Simulation summary

## IrPd3 (Pm-3m)
RPA@r²SCAN results
formation energy: 0.14 eV/atom

## SnIn4Te7 (P-3m1)
r²SCAN+rVV10 results
density: 6.493 g/cm³
mean distance to the nearest neighbour: 2.952 Å
lattice constant a: 4.278 Å
lattice constant c: 23.74 Å
mean distance from the In site to its 6 nearest neighbours: 3.023 Å